## CaF₂ (calcium fluoride) (Fm-3m, no. 225), sodium-for-calcium substitution paired with the fluorine self-interstitial, charge 0
r²SCAN results
remark: such values missed their lab check, which had only other elements
defect-induced change in the 1s binding energy of one fluorine atom 3.2 Å from the center of the defect (initial-state model, relative to the perfect crystal): -0.37 eV
defect-induced change in the 2p binding energy of one calcium atom 3.4 Å from the center of the defect (initial-state model, relative to the perfect crystal): 0.19 eV
Ca 2p binding-energy shift from the defect-free crystal in the initial-state approximation (average of 2 atoms 3.6 Å from the defect center): 0.00 eV
F 1s binding-energy shift from the defect-free crystal in the initial-state approximation (average of 2 atoms 3.8 Å from the defect center): 0.12 eV
defect-induced change in the 1s binding energy of one fluorine atom 4.0 Å from the center of the defect (initial-state model, relative to the perfect crystal): 0.08 eV
defect-induced change in the 1s binding energy of one fluorine atom 4.1 Å from the center of the defect (initial-state model, relative to the perfect crystal): 0.57 eV